First-principles data

Task: estimate the a collision-limit estimate on r²SCAN-D4//PBE0-D3(BJ) result for the gas-phase reaction ZnHCl → ZnCl + H (remark: not checked against measurements).
Answer: log10 of an upper bound on the high-pressure rate constant in s⁻¹ (200 °C) -19.7, log10 of an upper bound on the high-pressure rate constant in s⁻¹ (300 °C) -13.4 and log10 of an upper bound on the high-pressure rate constant in s⁻¹ (400 °C) -8.9

Q: What does a collision-limit estimate on ωB97M(2)//PBE0-D3(BJ) give for the gas-phase reaction Si(OMe)3(SH) → Si(OMe)3 + SH (remark: not checked against measurements)?
A: The log10 of an upper bound on the high-pressure rate constant in s⁻¹ (200 °C) is -27.3, the log10 of an upper bound on the high-pressure rate constant in s⁻¹ (300 °C) is -19.5 and the log10 of an upper bound on the high-pressure rate constant in s⁻¹ (400 °C) is -14.0.

Task: estimate the a collision-limit estimate on r²SCAN-D4//PBE0-D3(BJ) result for the gas-phase reaction ZrBr(NMe2)3 → Zr(NMe2)3 + Br (remark: not checked against measurements).
Answer: log10 of an upper bound on the high-pressure rate constant in s⁻¹ (200 °C) -34.0, log10 of an upper bound on the high-pressure rate constant in s⁻¹ (300 °C) -25.1 and log10 of an upper bound on the high-pressure rate constant in s⁻¹ (400 °C) -18.8

Q: What does a collision-limit estimate on r²SCAN-D4//PBE0-D3(BJ) give for the gas-phase reaction GaCl(NH2)2 → Ga(NH2)2 + Cl (remark: not checked against measurements)?
A: The log10 of an upper bound on the high-pressure rate constant in s⁻¹ (200 °C) is -31.6, the log10 of an upper bound on the high-pressure rate constant in s⁻¹ (300 °C) is -23.2 and the log10 of an upper bound on the high-pressure rate constant in s⁻¹ (400 °C) is -17.4.